Calculated properties

HSE06 predicts that ZnSnBi2 (space group R3m) has a V/N of 34.6 Å³/atom.
HSE06 predicts that ordered Mg₀.₈Zn₀.₂O (space group #166) has a computed Eg^dir of 5.291 eV.
r2SCAN gives Al₂Cd₂SiGeN₆ (space group #1) a V/N of 11.7 Å³/atom.
r2SCAN predicts that IrBaNaH₆ (space group #216) has a ΔEf of -0.62 eV/atom.